compound  method  remark  result
33.9Al₂O₃–31.4Y₂O₃–34.7HfO₂ glass (mol%)  r2SCAN+rVV10  a learned potential made the glass  mass density (ρ) 5.511 g/cm³; E-modulus 131 GPa; avg. CN of cations 5.69; average distance between bonded atoms 2.103 Å; formation energy relative to the pure elements -3.59 eV atom⁻¹
amorphous Zn46Ge24In17Sn13 oxide  r2SCAN+rVV10  a learned potential made the glass  mass density (ρ) 5.701 g/cm³; E-modulus 93.1 GPa; avg. CN of cations 4.79; average distance between bonded atoms 1.994 Å; formation energy relative to the pure elements -1.70 eV atom⁻¹
amorphous Hf62Zr11Te27 oxide  r2SCAN+rVV10  a learned potential made the glass  mass density (ρ) 7.688 g/cm³; E-modulus 105 GPa; avg. CN of cations 5.86; average distance between bonded atoms 2.092 Å; formation energy relative to the pure elements -3.00 eV atom⁻¹
81SiO₂–19Al₂O₃ glass (mol%)  a learned potential  -  mass density (ρ) 2.340 g/cm³; number density 70.01 atoms/nm³; cation coordination number (average) 4.045
amorphous Hf47Ti27Al26 oxide  r2SCAN+rVV10  a learned potential made the glass  mass density (ρ) 6.662 g/cm³; E-modulus 145 GPa; avg. CN of cations 5.78; average distance between bonded atoms 2.003 Å; formation energy relative to the pure elements -3.48 eV atom⁻¹
amorphous Co58P25B12Fe5  DFT-r2SCAN  a learned potential made the glass  mass density (ρ) 7.337 g/cm³; mean coordination number ⟨r⟩ 10.9; average distance between bonded atoms 2.397 Å; formation energy relative to the pure elements -0.185 eV atom⁻¹
non-crystalline Zr₅₄Cu₂₈Al₁₈  DFT-r2SCAN  a learned potential made the glass  mass density (ρ) 6.389 g/cm³; mean coordination number ⟨r⟩ 12.1; average distance between bonded atoms 2.978 Å; formation energy relative to the pure elements -0.154 eV atom⁻¹
As₃₇Se₆₃ glass  r2SCAN+rVV10  a learned potential made the glass  mass density (ρ) 4.367 g/cm³; E-modulus 14.1 GPa; mean coordination number ⟨r⟩ 2.37; average distance between bonded atoms 2.423 Å; formation energy relative to the pure elements -0.0270 eV atom⁻¹